DFT (PBE) run on GeBi2Te4, I(Te) center (3-fold site) in a sheet, substituted fraction x = 1/16 finished: substitution energy = 0.20 eV
DFT (PBEsol) run on AuAgSb [P4/nmm], Zn(Ag) center, substituted fraction x = 1/8 finished: substitution energy = -0.10 eV